First-principles data

Calculations on KBaBi2O6 (space group I-42m) with DFT-r2SCAN yield a heat of formation of -1.65 eV atom⁻¹. Calculations on the (110) surface of La2SbO (space group P4/nmm) with DFT-r2SCAN yield a surface energy of 0.76 J/m².